{"formula": "Sr₂NpZrO₆", "sg": "C2/m", "xc": "r2SCAN+U", "sizes of spin moments (with spin-orbit coupling, Np) [μB]": 2.46}
{"formula": "Sc₄FeAu", "sg": "C2/c", "xc": "DFT (r2SCAN)", "sizes of spin moments (with spin-orbit coupling, Sc) [μB]": 0.32, "sizes of spin moments (with spin-orbit coupling, Fe) [μB]": 1.75}
{"formula": "AgPb(CO₃)₂", "sg": "C2/c", "xc": "DFT (r2SCAN)", "sizes of spin moments (with spin-orbit coupling, Ag) [μB]": 0.36}
{"formula": "MoMnIr6", "sg": "P4/mmm", "xc": "DFT (r2SCAN)", "sizes of spin moments (with spin-orbit coupling, Mo) [μB]": 0.19, "sizes of spin moments (with spin-orbit coupling, Mn) [μB]": 3.70, "net spin moment (with spin-orbit coupling) [μB per formula unit]": 3.68}